Calculated properties

zircon-type ScVO4 | r²SCAN | elongation of the equilibrium shape: 1.28 | flatness of the equilibrium shape: 1 | share of the equilibrium shape on its main form of face: 46 % | mean surface energy of the equilibrium shape: 0.75 J/m² | formation energy of a 5 nm particle: -3.065 eV per atom | sphericity of the equilibrium shape: 0.895
X1-La2SiO5 | r²SCAN | elongation of the equilibrium shape: 1.103 | flatness of the equilibrium shape: 1.12 | share of the equilibrium shape on its main form of face: 25 % | mean surface energy of the equilibrium shape: 0.91 J/m² | formation energy of a 5 nm particle: -3.494 eV per atom | sphericity of the equilibrium shape: 0.91
MgS2O7 (space group No. 2) | r²SCAN | elongation of the equilibrium shape: 1.37 | flatness of the equilibrium shape: 1.29 | share of the equilibrium shape on its main form of face: 36 % | mean surface energy of the equilibrium shape: 0.35 J/m² | formation energy of a 5 nm particle: -1.750 eV per atom | sphericity of the equilibrium shape: 0.838
PaPt8 (space group No. 139) | r²SCAN | elongation of the equilibrium shape: 1.04 | flatness of the equilibrium shape: 1 | share of the equilibrium shape on its main form of face: 43.9 % | mean surface energy of the equilibrium shape: 1.66 J/m² | formation energy of a 5 nm particle: -0.342 eV per atom | sphericity of the equilibrium shape: 0.95
Ta6Mo5Pt (space group No. 71) | r²SCAN | elongation of the equilibrium shape: 1.01 | flatness of the equilibrium shape: 1.02 | share of the equilibrium shape on its main form of face: 32 % | mean surface energy of the equilibrium shape: 2.98 J/m² | formation energy of a 5 nm particle: 0.078 eV per atom | sphericity of the equilibrium shape: 0.95
Ru5ZnSi4 (space group No. 123) | r²SCAN | elongation of the equilibrium shape: 1 | flatness of the equilibrium shape: 1.064 | mean surface energy of the equilibrium shape: 2.04 J/m² | formation energy of a 5 nm particle: -0.368 eV per atom | sphericity of the equilibrium shape: 0.93
As4Se2S (space group R-3m) | r²SCAN+D4 | elongation of the equilibrium shape: 1 | flatness of the equilibrium shape: 2.81 | share of the equilibrium shape on its main form of face: 54 % | formation energy of a 5 nm particle: -0.009 eV per atom
Hf3CuGa3 (space group No. 12) | r²SCAN+rVV10 | elongation of the equilibrium shape: 1.06 | flatness of the equilibrium shape: 1.02 | share of the equilibrium shape on its main form of face: 18.2 % | mean surface energy of the equilibrium shape: 2.10 J/m² | formation energy of a 5 nm particle: -0.252 eV per atom | sphericity of the equilibrium shape: 0.95
ordered Hg0.5Zn0.5PbSb2 (space group No. 82) | r²SCAN+rVV10 (remark: with most of the surface rearranged) | elongation of the equilibrium shape: 1.06 | flatness of the equilibrium shape: 1 | share of the equilibrium shape on its main form of face: 43 % | mean surface energy of the equilibrium shape: 0.44 J/m² | formation energy of a 5 nm particle: 0.191 eV per atom | sphericity of the equilibrium shape: 0.96
Fe2Co3Ga (space group No. 164) | r²SCAN | elongation of the equilibrium shape: 1 | flatness of the equilibrium shape: 1.01 | mean surface energy of the equilibrium shape: 2.513 J/m² | formation energy of a 5 nm particle: -0.026 eV per atom | sphericity of the equilibrium shape: 0.96
Zr4NbGa3 (space group No. 140) | r²SCAN | elongation of the equilibrium shape: 1 | flatness of the equilibrium shape: 1.02 | mean surface energy of the equilibrium shape: 1.914 J/m² | formation energy of a 5 nm particle: -0.297 eV per atom | sphericity of the equilibrium shape: 0.98
cubic CuIr2S4 | r²SCAN+rVV10 | elongation of the equilibrium shape: 1 | flatness of the equilibrium shape: 1 | share of the equilibrium shape on its main form of face: 45 % | mean surface energy of the equilibrium shape: 1.225 J/m² | formation energy of a 5 nm particle: -0.330 eV per atom | sphericity of the equilibrium shape: 0.97
ordered Ga0.875Al0.125As (space group No. 216) | r²SCAN+rVV10 | elongation of the equilibrium shape: 1 | flatness of the equilibrium shape: 1 | mean surface energy of the equilibrium shape: 0.89 J/m² | formation energy of a 5 nm particle: -0.296 eV per atom | sphericity of the equilibrium shape: 0.919
GdPd2O4 (space group I41/a) | r²SCAN | elongation of the equilibrium shape: 1.26 | flatness of the equilibrium shape: 1 | share of the equilibrium shape on its main form of face: 33 % | mean surface energy of the equilibrium shape: 1.53 J/m² | formation energy of a 5 nm particle: -1.616 eV per atom | sphericity of the equilibrium shape: 0.95
BaCa(CO3)2 (space group P321) | r²SCAN+rVV10 | elongation of the equilibrium shape: 1 | flatness of the equilibrium shape: 1.19 | share of the equilibrium shape on its main form of face: 60 % | mean surface energy of the equilibrium shape: 0.71 J/m² | formation energy of a 5 nm particle: -2.412 eV per atom | sphericity of the equilibrium shape: 0.93
Rb3OF (space group C2/c) | r²SCAN | elongation of the equilibrium shape: 1.442 | flatness of the equilibrium shape: 1 | share of the equilibrium shape on its main form of face: 62 % | mean surface energy of the equilibrium shape: 0.16 J/m² | formation energy of a 5 nm particle: -1.688 eV per atom | sphericity of the equilibrium shape: 0.86
zircon LuVO4 | r²SCAN | elongation of the equilibrium shape: 1.63 | flatness of the equilibrium shape: 1 | share of the equilibrium shape on its main form of face: 62 % | mean surface energy of the equilibrium shape: 0.821 J/m² | formation energy of a 5 nm particle: -3.158 eV per atom | sphericity of the equilibrium shape: 0.85
Fe5Ni6Si (space group No. 12) | r²SCAN | elongation of the equilibrium shape: 1 | flatness of the equilibrium shape: 1.04 | share of the equilibrium shape on its main form of face: 30 % | mean surface energy of the equilibrium shape: 2.20 J/m² | formation energy of a 5 nm particle: 0.030 eV per atom | sphericity of the equilibrium shape: 0.93
Ti8N5 (space group P-4m2) | r²SCAN | elongation of the equilibrium shape: 1.02 | flatness of the equilibrium shape: 1 | share of the equilibrium shape on its main form of face: 65 % | mean surface energy of the equilibrium shape: 1.83 J/m² | formation energy of a 5 nm particle: -1.395 eV per atom
PtGe64 (space group R-3m) | r²SCAN+rVV10 | elongation of the equilibrium shape: 1.006 | flatness of the equilibrium shape: 1 | share of the equilibrium shape on its main form of face: 25 % | mean surface energy of the equilibrium shape: 1.18 J/m² | formation energy of a 5 nm particle: 0.232 eV per atom | sphericity of the equilibrium shape: 0.97
LuPt3B (space group No. 99) | r²SCAN | elongation of the equilibrium shape: 1 | flatness of the equilibrium shape: 1.17 | mean surface energy of the equilibrium shape: 1.58 J/m² | formation energy of a 5 nm particle: -0.781 eV per atom | sphericity of the equilibrium shape: 0.93
BiIrO4 (space group P21/c) | r²SCAN | elongation of the equilibrium shape: 1.27 | flatness of the equilibrium shape: 1.43 | share of the equilibrium shape on its main form of face: 41 % | mean surface energy of the equilibrium shape: 0.711 J/m² | formation energy of a 5 nm particle: -0.935 eV per atom | sphericity of the equilibrium shape: 0.86
Ca3Bi2O (space group No. 63) | r²SCAN+rVV10 | elongation of the equilibrium shape: 1.08 | flatness of the equilibrium shape: 1.13 | share of the equilibrium shape on its main form of face: 26 % | mean surface energy of the equilibrium shape: 0.721 J/m² | formation energy of a 5 nm particle: -1.543 eV per atom | sphericity of the equilibrium shape: 0.95
Pd3Pt4Al (space group No. 139) | r²SCAN+rVV10 | elongation of the equilibrium shape: 1.02 | flatness of the equilibrium shape: 1 | mean surface energy of the equilibrium shape: 2.151 J/m² | formation energy of a 5 nm particle: -0.127 eV per atom | sphericity of the equilibrium shape: 0.94